{"compound": "InGa3Al2P6", "space_group": "C222", "method": "PBEsol+D3(BJ)", "remark": "doubtful: it includes the strain energy of another functional's geometry", "formation energy [eV atom⁻¹]": -0.36}
{"compound": "Co4Rh", "space_group": "I4/m", "system": "(001) plane strained biaxially by +2%, remaining dimensions unchanged", "method": "PBEsol+SOC", "N(E) within ~0.2 eV of EF [states/eV per atom]": 1.276, "highest spin moment of any atom [μ_B]": 1.778, "largest absolute orbital contribution to an atom's magnetic moment [μ_B]": 0.086}
{"compound": "Cs4Na2Li2Te3Se", "space_group": "Fmm2", "method": "optB88-vdW", "remark": "doubtful: it includes the strain energy of another functional's geometry", "formation energy [eV atom⁻¹]": -1.16}
{"compound": "Cs2CaCd2Te4", "space_group": "C2/m", "method": "PBEsol+D3", "electron effective mass m* [m_e]": 0.20}